First-principles data

Within HSE06 on r2SCAN geometries, an In atom (bonded to 5 O; 2.67 Å from the defect) at interstitial H (charge -1; as H on metal; nearest metals In at 1.8 Å, In at 2.7 Å, In at 2.7 Å, In at 3.1 Å and In at 3.1 Å) in amorphous 10:1:1 indium-gallium-zinc oxide (remark: such values missed their lab check, which had only other elements; a learned potential made the glass; usually not the lowest form at this charge) is found to have a quadrupole coupling C_Q of ¹¹⁵In of 234 MHz.

A free-standing 3.06 nm thick (111) film of TiN in Fm-3m (25 atomic layers, both faces Ti-terminated, 300 K, current along [10-1]) was studied in PBEsol on rescaled r2SCAN geometries (remark: not checked against measurements), where its ballistic conductance per width equals 28.0 G₀/nm, its ballistic conductance per cross-sectional area equals 0.715 ×10¹⁵ S/m², its ratio to the bulk's ballistic conductance per area equals 0.564, its ratio to the bulk's conductivity (at the same constant relaxation time) equals 0.349 and its share of the ballistic conductance in the majority spin channel equals 48 %.

The etch step (*NH)2(*O)SiF + HF(g) + NH3(g) → (*NH)(*O)SiF2 + *NH2 + NH3(g) (HF breaking the Si-N back bond, with NH3 as the proton's relay) on amorphous Si2N2O with 1.7 NH2, 3.4 OH and 3.4 NH per nm² (at the Si that starts bonded to F at 1.59, O at 1.64, N at 1.69 and N at 1.71 Å, whose 1.71 Å bond breaks, 1.18 nm² cell) was studied in r2SCAN+rVV10 (remark: its edge-sharing tetrahedra may be unusually reactive; one patch of a glass that a learned potential made; one site of one small amorphous model; the surface is metastable, as it has a lower form), where its zero-point correction to the reaction energy (from the separated reactants to the separated products) equals 0.11 eV.

Within r²SCAN, the P63mc phase of GaN incorporating 1.2×10²¹ Si atoms per cm³ in place of 2.78% of its Ga atoms (periodic dopants in the neutral charge state, lattice vectors of the r2SCAN-relaxed undoped host, spin-orbit effects omitted) (remark: not checked against measurements) is found to have a Fermi level above the conduction band edge of 1.323 eV.